DFT results

When a Zr monovacancy (V_Zr) in monoclinic hafnium zirconate (Pc) (polar orthorhombic phase, Hf and Zr in alternate (001) planes, charge -2) is calculated with r²SCAN (remark: such values missed their lab check), the initial-state ΔBE(O 1s) vs. defect-free crystal (single atom at r = 1.7 Å from defect center) is 0.96 eV, the initial-state ΔBE(O 1s) vs. defect-free crystal (single atom at r = 2.1 Å from defect center) is 1.76 eV, the initial-state ΔBE(O 1s) vs. defect-free crystal (single atom at r = 2.3 Å from defect center) is -1.08 eV, the initial-state chemical shift of the O 1s binding energy with respect to the defect-free host, averaged over 2 atoms located 2.4 Å from the center of the defect is -0.95 eV, the initial-state O 1s BE shift vs. pristine bulk (one atom at 2.5 Å from the defect center, lower-valued of 2 distinct environments there) is -1.03 eV and the initial-state O 1s core-level shift (CLS, binding-energy scale) from pristine bulk for one atom in the shell 2.5 Å from the defect center, higher in value of the shell's 2 site classes is -0.90 eV.